Calculated properties

Task: estimate the HSE06 hybrid DFT result for GeNCl in P4/nmm.
Answer: calculated E_gap 0.7 eV

Task: estimate the r2SCAN meta-GGA result for Si: the Si(001) surface with 2 Br and 1 H added, and 2 Si removed, structure 5c6a05.
Answer: net change in energy since the start 0.11 eV

Task: estimate the r2SCAN meta-GGA result for the (110) surface of LiPtAl2 in Fm-3m.
Answer: vacuum work function 3.7 eV

Task: estimate the PET-MAD corrected by r2SCAN, by classical dynamics result for Y6WO12 in R-3 (remark: an upper limit).
Answer: log₁₀ of the oxygen self-diffusion coefficient (or its upper limit) from molecular dynamics with a DFT-corrected interatomic potential at 1200 K with 2% of O sites vacant -7.12 cm²/s and log₁₀ σ_O (ionic, 1200 K, 2% of O sites vacant, value or upper limit) -2.17 log₁₀ of S/cm

Task: estimate the r2SCAN meta-GGA result for the (101) surface of AcRuSi3 in I4mm.
Answer: surface energy per unit area 1.5 J m⁻²

Q: What does RPBE give for the (112) surface of LaCuSi in I41md?
A: The nitrogen adsorption energy calculated with the RPBE functional is -0.99 eV.

Q: What does r2SCAN+rVV10 give for TaTc in Pm-3m?
A: The D_calc is 14.64 g cm⁻³, the energy above the lowest-energy combination of other phases is -182 meV/atom, the cohesive energy (E_coh) is 8.08 eV per atom and the electronic density of states at the Fermi level N(E_F) is 0.21 per eV per atom.

Task: estimate the DFT (PBE) result for the (001) surface of BaSrAgSi in Pmmn.
Answer: vacuum work function 2.1 eV

Q: What does HSE06 hybrid DFT give for Na2SiO2(OH)2 in C2?
A: The calculated E_gap is 6.3 eV.

Task: estimate the DD-RSH-CAM with spin-orbit coupling result for trirutile-type Al2TeO6.
Answer: calculated E_gap 6.1 eV

Task: estimate the r2SCAN+rVV10 result for the (001) surface of Pb2LaO3I in P21/m.
Answer: electron affinity χ from a semilocal functional 1.92 eV and ionization potential (semilocal DFT) 4.28 eV

Task: estimate the r2SCAN meta-GGA result for Mg2Ni2Sn in P4/mbm.
Answer: D_calc 5.70 g cm⁻³, energy above the lowest-energy combination of other phases 94 meV/atom, cohesive energy (E_coh) 3.34 eV per atom and electronic density of states at the Fermi level N(E_F) 0.53 per eV per atom

Q: What does DFT (PBE) give for Y2Ru in I4/mcm?
A: The volume is 25 Å³ per atom.

Q: What does r2SCAN meta-GGA give for the (100) surface of DyCoSi3 in I4mm (no spin)?
A: The vacuum work function is 4.2 eV.

Task: estimate the r2SCAN+rVV10 result for CaPdH2 in P4/mmm.
Answer: formation energy -0.6 eV per atom

Task: estimate the effective-mass theory with HSE06 parameters and dopant level result for GaP doped with zinc to a concentration of 1×10¹⁴ cm⁻³ at a strain of +0.6%.
Answer: binding energy 50.3 meV and root-mean-square radius 2.25 nm

Q: What does r2SCAN meta-GGA give for MgCu4In in F-43m?
A: The volume is 14 Å³ per atom.

Q: What does r2SCAN give for the cation-first GaInP2/GaAs interface with GaAs under +0% strain (remark: positive if it keeps its carrier in the second material)?
A: The valence band discontinuity is 0.257 eV and the CB offset is 0.263 eV.

Task: estimate the r2SCAN meta-GGA result for the (201) surface of Ac2MgNi2 in P4/mbm (no spin).
Answer: vacuum work function 2.8 eV

Task: estimate the r2SCAN meta-GGA result for NaCaSb3O9 in P-1.
Answer: calculated E_g^dir 3.55 eV

Q: What does r2SCAN meta-GGA give for CdBeTe2 in I-42d?
A: The formation energy is -0.5 eV per atom.

Task: estimate the DFT (PBE) result for the (211) surface of Mo in Im-3m.
Answer: surface energy per unit area 2.9 J m⁻²
Experimentally, Mo (Im-3m) has a mean surface energy of 1.96 J/m² (solid-vapor, at the melting point).

Task: estimate the r2SCAN+rVV10 result for Li2Ce4N4S3 in R3m.
Answer: total magnetic moment per atom 0.0 μ_B/atom

Q: What does r2SCAN meta-GGA give for Ba2PtAg in Amm2?
A: The total magnetic moment per atom is 0.0 μ_B/atom.

Q: What does r2SCAN meta-GGA give for YNi4Cd in F-43m?
A: The volume is 14 Å³ per atom.

Task: estimate the r2SCAN result for cubic GaN, doped with 10^17.3 cm⁻³ Mg and 10^19 cm⁻³ In, grown at 1400 °C with anion share 1 and 10^0 bar of hydrogen, annealed at 850 °C (remark: hydrogen from H2 or its compound with the anion, whichever gives it the lower chemical potential).
Answer: electronic chemical potential μ_e at T = 300 K 0.169 eV and acceptor ionization energy 0.127 eV

Q: What does r2SCAN meta-GGA give for InP: InP with 3 P removed, in charge state +1, structure 6d76cd?
A: The net change in energy since the start is -0.33 eV.

Task: estimate the r2SCAN+rVV10 result for Cu2Hg3Cl8 in R-3m.
Answer: total magnetic moment per atom 0.0 μ_B/atom

Task: estimate the drift-diffusion with the PBEsol barrier (HSE06 oxide band edges) result for the TiC-gated HfO2/SiO2 bilayer (1.8 nm/0.4 nm) containing 1 cap-plane Al, 2 oxygen-plane N and 4 contact-plane Al atoms.
Answer: V_th 0.328 V and channel charge density 7.53 10¹²/cm²

Q: What does r2SCAN meta-GGA give for scheelite-type AgTcO4?
A: The formation energy is -1.2 eV per atom.

Task: estimate the r2SCAN meta-GGA result for LaPt3B2 in P6/mmm.
Answer: D_calc 14.05 g cm⁻³, energy above the lowest-energy combination of other phases 269 meV/atom, cohesive energy (E_coh) 6.13 eV per atom and electronic density of states at the Fermi level N(E_F) 0.50 per eV per atom

Task: estimate the r2SCAN+rVV10 result for cubic CaSiO3 perovskite in Pm-3m.
Answer: formation energy -3.2 eV per atom
As measured, CaSiO3 (β, P-1) has a formation enthalpy of -1636.8 kJ/mol (298 K).